Simulation summary

compound & case & theory & remark & result \\
\hline
5-layer stack of WSe2 in AbA BcB CbC BaB AcA stacking & site order: bottom to top, uppercase = anion & optB86b-vdW & not checked against measurements & vdW gap d_vdW between layers 1 and 2 from the bottom (atomic plane to atomic plane) 3.198 Å; vdW gap d_vdW between layers 2 and 3 from the bottom (atomic plane to atomic plane) 3.188 Å; vdW gap d_vdW between layers 3 and 4 from the bottom (atomic plane to atomic plane) 3.198 Å; vdW gap d_vdW between layers 4 and 5 from the bottom (atomic plane to atomic plane) 3.198 Å \\
a 4-layer stack of MoS2 in AbA BcB CaC BcB stacking & sites lettered from the bottom, anions in capitals & rev-vdW-DF2 & not checked against measurements & vdW gap d_vdW between layers 1 and 2 from the bottom (atomic plane to atomic plane) 3.018 Å; vdW gap d_vdW between layers 2 and 3 from the bottom (atomic plane to atomic plane) 3.017 Å; vdW gap d_vdW between layers 3 and 4 from the bottom (atomic plane to atomic plane) 3.018 Å \\
4-layer WS2 with AbA BcB AbA BcB stacking & site order: bottom to top, uppercase = anion & optB86b-vdW & not checked against measurements & vdW gap d_vdW between layers 1 and 2 from the bottom (atomic plane to atomic plane) 3.067 Å; vdW gap d_vdW between layers 2 and 3 from the bottom (atomic plane to atomic plane) 3.065 Å; vdW gap d_vdW between layers 3 and 4 from the bottom (atomic plane to atomic plane) 3.068 Å \\
4-layer stack of BN in Ab Bc Ca Ab stacking & site order: bottom to top, uppercase = anion & optB86b-vdW & not checked against measurements & vdW gap d_vdW between layers 1 and 2 from the bottom (atomic plane to atomic plane) 3.259 Å; vdW gap d_vdW between layers 2 and 3 from the bottom (atomic plane to atomic plane) 3.250 Å; vdW gap d_vdW between layers 3 and 4 from the bottom (atomic plane to atomic plane) 3.259 Å \\